Q: What does r2SCAN meta-GGA give for Zn3Rh3Sb (space group R-3m)?
A: The mean atomic volume is 15.7 Å³/atom.

Q: What does r2SCAN meta-GGA give for SnZnAg2 (space group P4/mmm)?
A: The mean atomic volume is 18.5 Å³/atom.

Task: estimate the r2SCAN meta-GGA result for SnAlPd2La (space group P4/nmm).
Answer: mean atomic volume 21.2 Å³/atom

Q: What does r2SCAN meta-GGA give for Sn4Rh (space group I4_1/acd)?
A: The mean atomic volume is 23.2 Å³/atom.

Task: estimate the r2SCAN meta-GGA result for AgCo4Ti5 (space group P4/mmm).
Answer: mean atomic volume 14.1 Å³/atom

Task: estimate the r2SCAN meta-GGA result for Ag5Sn (space group C2/m).
Answer: mean atomic volume 18.2 Å³/atom

Task: estimate the r2SCAN meta-GGA result for Co5LaGe3 (space group Cmcm).
Answer: mean atomic volume 15.1 Å³/atom

Q: What does r2SCAN meta-GGA give for Ag4ScY (space group C2/m)?
A: The mean atomic volume is 19.9 Å³/atom.